formula	symmetry	functional	POP share of the total electron scattering rate at room temperature (pure crystal) [%]	ratio of the maximum n-type power factor along the best axis to the worst-axis power factor at the same carrier concentration (AMSET, 300 K)	(S²σ)_max along the best-performing axis (n-type, T = 300 K, AMSET) [μW/(cm K²)]	AMSET n-type conductivity at room temperature for n = 10¹⁹ cm⁻³ [S/cm]	μ_n from AMSET at room temperature and 10¹⁹ electrons/cm³ [cm²/Vs]
thallium indium selenide TlInSe2	R-3m, #166	AMSET without the carriers' screening of phonons (r2SCAN's bands fitted to HSE06's, with spin-orbit coupling)	99	1.7	12.4	175	109